First-principles data

[HISS] an O vacancy near the interface of amorphous Al2O3 on amorphous InGaZn4O7, 0.4 Å into the amorphous Al2O3 from interface 2 (remark: one site in one model; one charge is only metastable; a nearby site is lower; a lower state of another sort isn't counted; includes a wider rearrangement of the stack; an unsure charge correction; a lower structure may be missing; the same calculation in HSE06 missed its lab check): +2/+1 trap level above the valence band edge of amorphous InGaZn4O7 = 4.69 eV, +2/0 trap level above the valence band edge of amorphous InGaZn4O7 = 3.72 eV
[HSE06] O vacancy with 2 added H atoms near the amorphous HfO2/amorphous InGaZn4O7 interface, z = 1.8 Å into amorphous InGaZn4O7, with z = 0 at interface 1 (remark: one site in one model; one charge is only metastable; the glass itself may hold the carrier; this method missed its lab check): +1/0 trap level above the valence band edge of amorphous InGaZn4O7 = 2.60 eV